First-principles data

1. a-Al₀.₇Be₀.₃O₁.₁₆N₀.₁₃ on a GaN substrate: dielectric-dependent PBE0 (remark: a learned potential made the glass) computed dielectric film band gap (E_g) 6.455 eV
2. a-In₀.₆Y₀.₄O₁.₅ on a GaN substrate: dielectric-dependent PBE0 (remark: a learned potential made the glass) computed dielectric film band gap (E_g) 3.753 eV
3. amorphous Nb0.9Zr0.1O2.45 on 4H-SiC: dielectric-dependent PBE0 (remark: a learned potential made the glass) computed dielectric film band gap (E_g) 5.381 eV
4. a-Ga₂O₃ on an InGaAs₂ substrate: dielectric-dependent PBE0 (remark: a learned potential made the glass; this method failed its lab check) computed dielectric film band gap (E_g) 4.686 eV
5. amorphous Pr2Zr2O7 on GaN: dielectric-dependent PBE0 (remark: a learned potential made the glass; 4f levels left out) computed dielectric film band gap (E_g) 5.555 eV
6. a-Nb₀.₇Si₀.₃O₂.₃₅ on a 4H-SiC substrate: dielectric-dependent PBE0 (remark: a learned potential made the glass) computed dielectric film band gap (E_g) 5.714 eV
7. amorphous Y0.8Ta0.2O1.7 on 4H-SiC: dielectric-dependent PBE0 (remark: a learned potential made the glass) computed dielectric film band gap (E_g) 5.838 eV
8. amorphous Ta0.7Si0.3O2.35 on InGaAs2: dielectric-dependent PBE0 (remark: a learned potential made the glass; this method failed its lab check) computed dielectric film band gap (E_g) 6.186 eV